Computed values

compound	space group	system	theory	remark	result
hexagonal Nb-V-Rh compound Nb2V3Rh	P63/mmc, No. 194	-	optB88-vdW	-	mean density of states in a window of roughly ±0.4 eV centred on EF 1.142 states/eV per atom
orthorhombic CrPdAs (chromium palladium arsenide)	Pnma, No. 62	(010) slab, 3.8 Å thick layer	PBEsol	-	workfunction 4.66 eV
triclinic Nb-Pt-Au compound Nb10PtAu	P-1, No. 2	-	HSE03	-	mean density of states in a window of roughly ±0.4 eV centred on EF 0.731 states/eV per atom; formation energy referenced to the C2/m phases of Nb5Pt and Nb5Au 2.931 meV atom⁻¹
TaFeGe	P-62m	(10-10) surface, 21.4 Å film	HSE06	-	mean density of states in a window of roughly ±0.2 eV centred on EF 0.351 states/eV per atom; spin polarisation near the Fermi level 6.17 %; maximum atom-resolved spin moment 3.056 μ_B
GaIn2TeSe2	-	neutral Vac_In (site 1 of 4) in a sheet, 36-atom host supercell	PBEsol	doubtful	workfunction 5.26 eV
LiAlH4	I41/a	(001) surface, 5.2 Å film	PBEsol	-	E_vac − E_CBM 2.35 eV
hexagonal Ca-Mg compound Ca3Mg4	P63/m, No. 176	(10-10) slab, 8.1 Å thick layer	r2SCAN	-	surface energy σ 0.61 J/m2
HfFeGe	I4/mmm	(100) surface, 7.5 Å film	PBEsol	-	net magnetic moment μ 0.27 μB per atom